With r2SCAN+SOC, we obtain for Mg₂TaN₃ (110) (space group C2/c, No. 15) (t_film = 5.0 Å) (remark: doubtful: it includes the strain energy of another functional's geometry) a surface energy of 1.56 J/m2.
Calculations on Ag₂Nb₃Se₆Te (010) (space group Amm2, No. 38) (t_film = 10.2 Å) with HSE06 (remark: doubtful: it includes the strain energy of another functional's geometry) yield a surface energy of 0.81 J/m2.
With vdW-DF2, we obtain for Ti₄GeC₂Bi (11-20) (space group P-6m2, No. 187) (t_film = 6.3 Å) (remark: doubtful: it includes the strain energy of another functional's geometry) a surface energy of 1.34 J/m2.
Calculations on Co₄ZnGa₃ (11-20) (space group R-3m, No. 166) (t_film = 8.0 Å) with MACE-MPA-0 (machine-learned potential) yield a surface energy of 1.61 J/m2.
With PBEsol, we obtain for La₃Pt₃Ni (100) (space group Imm2, No. 44) (t_film = 6.0 Å) a surface energy of 1.32 J/m2.
Calculations on In₂PSb (100) (space group C2, No. 5) (t_film = 10.9 Å) with PET-OMat-S+D3(BJ) (machine-learned potential) yield a surface energy of 0.61 J/m2.
With r2SCAN+SOC, we obtain for LaPtGe₃ (100) (space group I4mm, No. 107) (t_film = 4.5 Å) a surface energy of 0.85 J/m2.
Calculations on the (001) surface of Pd4Cu5 (space group Immm) (10.6 Å film) with PBEsol yield a surface energy of 1.91 J/m2.
Calculations on TaMo₆ (10-11) (space group R-3m, No. 166) (t_film = 7.6 Å) with PBEsol yield a surface energy of 3.48 J/m2.
With EAM (force field), we obtain for Ni₃Fe (11-20) (space group R-3m, No. 166) (t_film = 3.7 Å) a surface energy of 2.00 J/m2.
Calculations on Mo₃IrPt₂ (100) (space group P2/m, No. 10) (t_film = 4.9 Å) with LDA (remark: doubtful: it includes the strain energy of another functional's geometry) yield a surface energy of 2.88 J/m2.
With PBEsol, we obtain for L1₂-ordered Pd₃Ag (111) (t_film = 9.0 Å) a surface energy of 1.50 J/m2.
With HSE06, we obtain for InGa₃N₂Sb₂ (010) (space group Cm, No. 8) (t_film = 7.6 Å) (remark: doubtful: it includes the strain energy of another functional's geometry) a surface energy of 0.27 J/m2.
Calculations on ZrTa₂WC₄ (11-20) (space group R3m, No. 160) (t_film = 4.7 Å) with HSE06 (remark: doubtful: it includes the strain energy of another functional's geometry) yield a surface energy of 3.42 J/m2.
With HISS, we obtain for Fe₄Co₃Pd (100) (space group I4/mmm, No. 139) (t_film = 5.8 Å) (remark: doubtful: it includes the strain energy of another functional's geometry) a surface energy of 1.90 J/m2.
With vdW-DF3-opt1, we obtain for Mg₂InBi (100) (space group Pmmn, No. 59) (t_film = 10.6 Å) (remark: doubtful: it includes the strain energy of another functional's geometry) a surface energy of 0.41 J/m2.